Computed values

Compound; Functional; Remark; Result
FeCo(110) on top of Pt2Si(112); r2SCAN+rVV10; -; "work of separation per unit area 4.16 J/m2; smallest cross-interface atomic separation 2.42 Å; work function difference (FeCo minus Pt2Si) -0.285 eV"
HoAuSn(110) on top of SnO2(100); r2SCAN+rVV10; -; "work of separation per unit area 2.12 J/m2; smallest cross-interface atomic separation 2.09 Å; potential step due to the interface dipole -1.71 eV"
CaCN2(01-12) on top of cubic CdSe(110); r2SCAN+rVV10; -; "work of separation per unit area 0.408 J/m2; smallest cross-interface atomic separation 2.35 Å; potential step due to the interface dipole -0.789 eV"
TbNiSb(100) on top of NaCl(100); r2SCAN+rVV10; -; "work of separation per unit area 0.469 J/m2; smallest cross-interface atomic separation 2.34 Å; potential step due to the interface dipole 1.45 eV"
TaSb2(20-1) on top of Fe4N(100); r2SCAN+rVV10; -; "work of separation per unit area 2.77 J/m2; smallest cross-interface atomic separation 2.51 Å; work function difference (TaSb2 minus Fe4N) 0.651 eV"
CoPt(101) on top of W5Si3(101); r2SCAN+rVV10; -; "work of separation per unit area 4.37 J/m2; smallest cross-interface atomic separation 2.34 Å; work function difference (CoPt minus W5Si3) 0.253 eV"
Pt(111) on top of InBO3(10-11), coincidence cell 2; r2SCAN+rVV10; this method failed a lab check: work of separation; work of separation per unit area 1.11 J/m2
Ru(10-10) on top of AlSb(110); r2SCAN+rVV10; this method failed a lab check: work of separation; work of separation per unit area 2.83 J/m2
BaMg2Bi2(0001) on top of cubic CdSe(110); r2SCAN+rVV10; -; "work of separation per unit area 0.705 J/m2; smallest cross-interface atomic separation 2.52 Å; potential step due to the interface dipole -1.20 eV"
YMg(100) on top of BaSrTi2O6(110) [perovskite (100)]; r2SCAN+rVV10; this method failed a lab check: work of separation; work of separation per unit area 3.97 J/m2
LaFeO3(110) on top of MoSe2(0001); r2SCAN+rVV10; -; "work of separation per unit area 0.375 J/m2; smallest cross-interface atomic separation 3.16 Å; potential step due to the interface dipole -0.0865 eV"
Al5C3N(0001) on top of MoSe2(0001), coincidence cell 2; r2SCAN+rVV10; -; "work of separation per unit area 0.407 J/m2; smallest cross-interface atomic separation 3.19 Å; potential step due to the interface dipole -0.273 eV"
Na(110) on top of Ti2N(210); r2SCAN+rVV10; -; "work of separation per unit area 1.19 J/m2; smallest cross-interface atomic separation 2.53 Å; work function difference (Na minus Ti2N) -1.15 eV"
NiO(100) on top of LiCoO2(10-14); r2SCAN+rVV10; -; "work of separation per unit area 2.71 J/m2; smallest cross-interface atomic separation 1.97 Å; potential step due to the interface dipole -0.202 eV"
Au(111) on top of cubic LaAlO3(110); r2SCAN+rVV10; this method failed a lab check: work of separation; work of separation per unit area 0.837 J/m2
ScSi(001) on top of CaCO3(10-14); r2SCAN+rVV10; this method failed a lab check: work of separation; work of separation per unit area 1.15 J/m2